{"formula": "hexagonal Zr2MnFe3", "sg": "P6_3/mmc", "xc": "r²SCAN", "resistivity–mean free path product along the worst axis [×10⁻¹⁶ Ω m²]": 30.5, "transport spin polarisation [%]": 27}